Simulation summary

formula	symmetry	system	theory	remark	result
GeSi13	Cm	-	DFT (PBEsol)	-	volume 20.2 Å³ per atom
1T-NbTe2	-	-	PET-MAD-S 1.6 (machine-learned potential)	doubtful: it includes the strain energy of another functional's geometry	formation energy -0.52 eV per atom
tetragonal ScFeO3	P4mm	-	rev-vdW-DF2	-	onset of strong absorption (10 per μm) 1.557 eV; reflectance at 589 nm 22.95 %; refractive index at 589 nm 2.688; extinction coefficient at 589 nm 0.593; refractive index at 193 nm 1.880; extinction coefficient at 193 nm 1.306
Al	Fm-3m	+3.38% shear strain between [001] and [110]	PET-OMat-S (machine-learned potential)	-	energy relative to the unstrained cell 1.805 meV/atom; shear stress 1.022 GPa
hexagonal CmCl3	P63/m	-	PBEsol+U	-	largest spin moment on one atom 6.772 μB
tetragonal FeCo2PtN	P4/mmm	-	hybrid DFT (HSE06)	-	calculated band gap 0.00 eV
tetragonal CrGeAl2	I4/mmm	pressurized to 20 GPa	BEEF-vdW	-	magnetic moment 0.00 μB per atom
Ru3CrN4	R-3m	on the lattice of Ti3CrN4	DFT (PBEsol)	doubtful	mean distance to the nearest neighbour 2.059 Å; mean distance from the Ru site to its 6 nearest neighbours 2.106 Å
rhombohedral MgInGaSiO6	R3	-	MACE-MPA-0 (machine-learned potential)	-	formation energy -2.33 eV per atom
rhombohedral Pb4SrTe5	R-3m	(0001)-plane biaxial strain: -0.8%	DFT (r2SCAN)	-	strain normal to the (0001) plane 0.809 %
trigonal ordered Mg0.2Hg0.8S	P3m1	-	hybrid DFT (HSE06)	-	calculated smallest direct gap 0.756 eV
rhombohedral In2Tl2Al3As7	R3m	-	SevenNet-0 (machine-learned potential)	-	lowest optical phonon at the zone centre (negative if imaginary) 21.25 cm⁻¹